First-principles data

r²SCAN run on regular Si-Si bond near the SiO₂/strained-Si₀.₇₅Ge₀.₂₅(001) interface (lattice-matched in plane to Si), 1.6 Å into the Si0.75Ge0.25 from interface 1, total charge 0, reaction: Si-Si + H2S → Si-SH + H-Si (remark: one path at one site in one model; an end point may not be fully relaxed; the reactants have a lower arrangement; not checked against measurements) finished: EIS − E(site⁰) − E(H₂S, gas) = 0.77 eV